Formula  Symmetry  Case  Theory  Remark  Result
PbSn2Ta9  C2/m  -  DFT-PBEsol  -  length of lattice vector a 9.775 Å; unit-cell parameter b 6.202 Å; lattice parameter c 7.406 Å; mass density 15.64 g/cm^3; mean nearest-neighbour distance 2.874 Å; conventional-cell β 101.3 °
GeNbNi  P4/nmm  -  DFT (r2SCAN)  -  length of lattice vector a 3.623 Å; lattice parameter c 6.513 Å; mass density 8.711 g/cm^3; mean nearest-neighbour distance 2.466 Å; avg. distance from Ge to its 4 NNs 2.366 Å
Co2Mo2W  I4mm  -  DFT (r2SCAN)  -  length of lattice vector a 3.119 Å; lattice parameter c 14.10 Å; mass density 11.96 g/cm^3; mean nearest-neighbour distance 2.572 Å; avg. distance from Co to its 14 NNs 2.738 Å
GeSiTi  F222  -  DFT (r2SCAN)  -  length of lattice vector a 4.903 Å; unit-cell parameter b 8.433 Å; lattice parameter c 8.643 Å; mass density 5.524 g/cm^3; mean nearest-neighbour distance 2.578 Å
F8OW2  C2/m  (001) plane strained biaxially by +1.2%  r²SCAN+rVV10  doubtful: two programs disagree under rVV10  length of lattice vector a 5.949 Å
Nb3Ru  Fm-3m  -  DFT (r2SCAN)  -  length of lattice vector a 6.431 Å; mass density 9.482 g/cm^3; mean nearest-neighbour distance 2.785 Å; shortest Nb nearest-neighbour distance 2.785 Å; longest center-to-vertex distance in the Nb coordination polyhedron 2.785 Å
Al3PdRh2Zr3  P-62m  -  DFT-PBEsol  -  length of lattice vector a 7.169 Å; lattice parameter c 3.433 Å; mass density 7.246 g/cm^3; mean nearest-neighbour distance 2.650 Å
AgIn2  Fm-3m  -  DFT (r2SCAN)  -  length of lattice vector a 6.613 Å; mass density 7.750 g/cm^3; mean nearest-neighbour distance 2.864 Å; avg. distance from Ag to its 8 NNs 2.864 Å